DFT results

Compound & Symmetry & Method & Curie Weiss temperature [K] \\
\hline
ZrTaVO6 & P42nm & r²SCAN+U & -0.16 \\